DFT results

Calculations on the Na-Ti pair (Na_Mg–Ti_Mg) in magnesium oxide MgO (charge 0, spin 1/2, about Cs symmetry, nucleus: Ti with 6 O at 1.98 to 2.12 Å, part of the defect and with the most spin) with HSE06 hybrid DFT (remark: transition-metal guests' couplings missed their lab check; much of the isotropic part may be the PAW potential's error; the orbital term is left out, and may be large) yield a ⁴⁷Ti Fermi contact term a_iso of 43.6 MHz. With HSE06 hybrid DFT, we obtain for Mo substituting for Ti (Mo_Ti) in antiferrodistortive TiSrO3 (charge -1, spin 3/2, about C4h symmetry, nucleus: Ti with 6 O at 1.88 to 1.99 Å, 3.9 Å from the atom with the most spin, mean of 6 alike) (remark: hardly checked against measurements for such a metal; much of the isotropic part may be the PAW potential's error; some of the distortion may be the host's own; the orbital term is left out, and may be large) a ⁴⁷Ti Fermi contact term a_iso of 1.73 MHz. Calculations on Ta substituting for Ti (Ta_Ti) in rutile (TiO2) (charge 0, spin 1/2, about C2v symmetry, nucleus: Ti with 6 O at 1.86 to 2.03 Å, 2.86 Å from the atom with the most spin, the higher in isotropic coupling's size of 2 such) with PBEsol on HSE06 geometries (remark: hardly checked against measurements for such a metal; the defect's images may have set the spin's place; much of the isotropic part may be the PAW potential's error; the orbital term is left out, and may be large) yield a ⁴⁷Ti Fermi contact term a_iso of 3.57 MHz. With r²SCAN on HSE06 geometries, we obtain for the F-Ti pair (F_O–Ti_Zr) in monoclinic ZrO2 (P21/c) (charge 0, spin 1/2, on the O site with 3 Zr at a mean 2.09 Å, about C1 symmetry, nucleus: Ti with 6 O at 2.03 to 2.27 Å and 1 F at 2.14 Å, part of the defect and with the most spin) (remark: transition-metal guests' couplings missed their lab check; much of the isotropic part may be the PAW potential's error; the orbital term is left out, and may be large; in a test radical the isotropic part was over 25% off the all-electron value) a ⁴⁷Ti Fermi contact term a_iso of 25.2 MHz.